First-principles data

When ordered Hf0.5Zr0.5Co2B2 (space group P4/mmm) is calculated with r2SCAN, the L* (CIELAB colour) is 80, the CIELAB red-green coordinate a* is 1, the b* value is 9 and the CIELAB chroma C* is 9.

We ran r2SCAN on Ti2WC3 (space group C2/m) (remark: metallic, and in good metals electrons carry most of the heat) and found that its ratio of bulk modulus to shear modulus is 1.39, its speed of sound (longitudinal) is 8.34 km/s, its transverse speed of sound is 5.06 km/s, its Debye-averaged speed of sound is 5.59 km/s, its T_Debye is 769 K and its minimum lattice thermal conductivity is 2.2 W/m-K.

When LaRh2IrB (space group P4/mmm) is calculated with r2SCAN, the number of electrons in occupied 5d states per La atom is 2.1, the occupied La 5d band center relative to the Fermi level is -2.86 eV, the number of electrons in occupied 4f states per La atom is 0.3, the occupied La 4f band center relative to the Fermi level is -2.03 eV, the number of electrons in occupied 4d states per Rh atom is 8.2 and the occupied Rh 4d band center relative to the Fermi level is -2.41 eV.

We ran r2SCAN on PdPtAl2 (space group Fm-3m) and found that its plasma frequency is 8.14 eV, its square root of the mean-square Fermi velocity is 11.0 ×10⁵ m/s and its ρλ is 8.34 ×10⁻¹⁶ Ω m².

We ran r2SCAN on CeCuH4 (space group Ama2) and found that its magnetization M is 0.0 μB per atom.

We ran r2SCAN with spin–orbit coupling on SrIn2(P2O7)2 (space group C2/c) and found that its valence-band spin splitting is 0.00 meV, its k-linear spin-splitting coefficient of the valence band is 0.00 eV Å, its magnitude of the conduction-band spin splitting is 0.00 meV and its CB spin-splitting coefficient α is 0.00 eV Å.

We ran r2SCAN on ordered CsRb0.5K0.5TeO3 (space group P-3m1) and found that its closest Te–O contact distance is 1.86 Å, its closest K–O contact distance is 2.74 Å, its closest Rb–O contact distance is 2.97 Å and its closest Cs–O contact distance is 3.29 Å.

When AgCuGe2Te4 (space group Fmm2) is calculated with r2SCAN+rVV10, the volume-specific absorption cross-section σ_abs/V of a small sphere in H₂O (400–700 nm) is 10 μm²/μm³ and the volume-specific absorption cross-section σ_abs/V of a small sphere in H₂O (700–1350 nm) is 6.0 μm²/μm³.

When KAgCO3 (space group Ibca) is calculated with r2SCAN, the EFG tensor eigenvalue V_zz for K is 0.95 ×10²¹ V/m², the potassium electric field gradient (EFG) asymmetry parameter is 0.41, the K quadrupolar coupling constant C_Q (absolute value) is 1.39 MHz, the highest K NQR frequency is 0.713 MHz, the EFG tensor eigenvalue V_zz for Ag is -18.0 ×10²¹ V/m² and the silver electric field gradient (EFG) asymmetry parameter is 0.00.

When BaMg9Pt2 (space group I41/amd) is calculated with r2SCAN, the free-carrier plasma energy without interband screening is 3.07 eV, the minimum Drude plasma frequency over polarization directions is 2.88 eV, the lowest plasmon excitation energy is 10.47 eV, the plasmonic FOM (−Re ε/Im ε) at 633 nm is 0.89, the solar absorptance of an opaque sample is 29 % and the visible light transmittance of a 10 nm film is 31 %.

When Ni2Pt3Au (space group P4/mmm) is calculated with r2SCAN, the G-modulus is 67.2 GPa, the modulus of elasticity in tension is 183 GPa, the lateral contraction ratio ν is 0.36, the ρ is 17.5 g cm⁻³, the bulk modulus (K) is 218 GPa and the universal anisotropy index A^U is 0.39.

We ran r2SCAN on Ca2GeSi (space group Amm2) and found that its real part of the dielectric constant at a wavelength of 633 nm is 13 and its imaginary permittivity ε″ at 633 nm is 6.2.

When half-Heusler TiCoSb (space group F-43m) is calculated with r2SCAN, the elastic constant C11 is 289 GPa, the elastic constant C12 is 87.0 GPa and the elastic constant C44 is 75.5 GPa.

When TiMnGe (space group P-62m) is calculated with r2SCAN, the free-carrier plasma energy without interband screening is 2.27 eV, the minimum Drude plasma frequency over polarization directions is 1.55 eV, the lowest plasmon excitation energy is 18.00 eV, the plasmonic FOM (−Re ε/Im ε) at 633 nm is 0.01, the solar absorptance of an opaque sample is 47 % and the visible light transmittance of a 10 nm film is 26 %.

When LaRh2P (space group Cmcm) is calculated with r2SCAN, the spectral reflectance R(λ) at 450 nm is 48 %, the spectral reflectance R(λ) at 550 nm is 46 %, the spectral reflectance R(λ) at 633 nm is 51 % and the spectral reflectance R(λ) at 650 nm is 52 %.

We ran r2SCAN+rVV10 on HgHfSe2 (space group R-3m) and found that its electron density-of-states effective mass is 1.0 mₑ, its electron effective density of states (Nc) at room temperature is 2.6e+19 per cm³, its energy of the next conduction band above the lowest one is 1.96 eV, its effective hole mass is 0.33 mₑ, its hole DOS mass m_dh is 1.2 mₑ and its N_V (300 K) is 3.3e+19 per cm³.

When RbErZnTe3 (space group Cmcm) is calculated with r2SCAN+rVV10, the m_e* is 0.48 mₑ.

We ran r2SCAN on Li4Pd3 (space group I4/mmm) and found that its average atomic basin volume of lithium from Bader analysis is 3.3 Å^3 and its average atomic basin volume of palladium from Bader analysis is 26.9 Å^3.

We ran r2SCAN on SrZnGa2Si (space group Imm2) and found that its Zn quadrupolar coupling constant C_Q (absolute value) is 9.72 MHz, its highest Zn NQR frequency is 2.89 MHz, its EFG tensor eigenvalue V_zz for Si is -1.68 ×10²¹ V/m² and its silicon electric field gradient (EFG) asymmetry parameter is 0.79.

When La3Zn2Si2 (space group C2/m) is calculated with r2SCAN, the number of electrons in occupied 3p states per Si atom is 3.0 and the occupied Si 3p band center relative to the Fermi level is -2.32 eV.

We ran HSE06 on BaCoTeO5 (space group C2/c) and found that its calculated minimum direct band gap is 2.82 eV and its bandgap calculated with spin–orbit coupling (SOC) is 2.79 eV.

When Ba(AsF6)2 (space group P1) is calculated with r2SCAN+rVV10, the elastic constant C44 is 5.2 GPa, the elastic constant C55 is 5.9 GPa, the elastic constant C66 is 9.1 GPa, the elastic constant C14 is 0.0 GPa, the elastic constant C15 is -0.4 GPa and the elastic constant C16 is -0.2 GPa.

We ran r2SCAN on Ba3Mg7Zn4 (space group C2/m) and found that its plasma frequency is 2.82 eV, its square root of the mean-square Fermi velocity is 3.99 ×10⁵ m/s, its ρλ is 26.8 ×10⁻¹⁶ Ω m², its lowest plasma frequency ω_p is 2.31 eV, its ħω_p (max) is 3.17 eV and its figure of merit ρλ along the optimal transport axis is 21.2 ×10⁻¹⁶ Ω m².

We ran r2SCAN on Sr3Mg4Ge4 (space group Immm) and found that its mean atomic volume is 24 Å³ per atom.